Within r2SCAN meta-GGA, the (010) surface of In2CrTeO8 (Cmmm) (10.3 Å film) is found to have a surface energy of 0.71 J/m². Within rev-vdW-DF2, the (110) surface of IrCuAl2 (Cmme) (6.4 Å film) (remark: doubtful: it includes the strain energy of another functional's geometry) is found to have a surface energy of 1.81 J/m². a monoclinic AuAsTe(0 0 1) slab (C2/m) (13.1 Å thick layer) was studied in r2SCAN meta-GGA, where its surface energy equals 0.12 J/m². The (110) surface of Sr2IrGe (Amm2) (9.5 Å film) was studied in HSE06 hybrid DFT (remark: doubtful: it includes the strain energy of another functional's geometry), where its surface energy equals 0.76 J/m². A (0 1 0)-oriented surface of monoclinic strontium ruthenium carbide (Sr₃RuC₄) (C2/m) (5.6 Å thick layer) was studied in HSE06 hybrid DFT (remark: doubtful: it includes the strain energy of another functional's geometry), where its surface energy equals 1.08 J/m². The (110) surface of Fe3Co2Pd (P4/mmm) (7.7 Å film) was studied in SevenNet-0 (machine-learned potential), where its surface energy equals 1.79 J/m². The (001) surface of VNbO4 (I41/a) (7.6 Å film) was studied in HSE06 hybrid DFT (remark: doubtful: it includes the strain energy of another functional's geometry), where its surface energy equals 0.51 J/m². Within DFT (PBEsol), a (1 0 0)-oriented surface of tetragonal vanadium nitride (V₈N) (P4₂/mnm) (12.9 Å thick layer) is found to have a surface energy of 2.97 J/m². The (11-20) surface of Ti4BiN2S (P-6m2) (4.8 Å film) was studied in BEEF-vdW (remark: doubtful: it includes the strain energy of another functional's geometry), where its surface energy equals 1.33 J/m². A (101̄0)-oriented surface of hexagonal calcium nickel antimonide (Ca₆NiSb₂) (P6̄2m) (7.1 Å thick layer) was studied in SevenNet-l3i5 (machine-learned potential), where its surface energy equals 0.42 J/m². a tetragonal intermetallic TiV₃(1 0 1) slab (P4/nmm) (8.7 Å thick layer) was studied in r2SCAN meta-GGA, where its surface energy equals 2.50 J/m². Within r2SCAN meta-GGA, the (110) surface of Ba2Zn (I4/mmm) (14.3 Å film) is found to have a surface energy of 0.41 J/m².